Simulation summary

DD-PBE0 + transition-state theory with r2SCAN prefactors gives O-vacancy defect in a-In-Ga-Zn-O of metal composition In:Ga:Zn = 2:3:1 (atomic) (sample #4, 174 atoms) (remark: a learned potential made the glass; not checked against measurements; corrected for the glass's own relaxation) a log D (base 10, D in cm²/s) for the +2 charge state at 100 °C of -17.9, a log D (base 10, D in cm²/s) for the +2 charge state at 200 °C of -14.3, a log D (base 10, D in cm²/s) for the +2 charge state at 300 °C of -11.9 and a log D (base 10, D in cm²/s) for the +2 charge state at 400 °C of -10.2.

r2SCAN+rVV10 gives the reaction N-H* + Ta(OEt)5 → N-Ta(OEt)4* + EtOH (first ligand exchange) on β-Si3N4(0001) with 6.0 NH2 and 6.0 NH per nm² (1.50 nm² cell) a top of the slab's occupied states referenced to vacuum after the step once any gaseous product has left of -4.36 eV, a slab LUMO energy relative to vacuum after the reaction step (any gaseous product removed) of -0.80 eV and a net change over the step in the simulation cell's out-of-plane dipole (positive outwards, initial surface to final surface, any gas-phase product removed) of -0.10 e Å.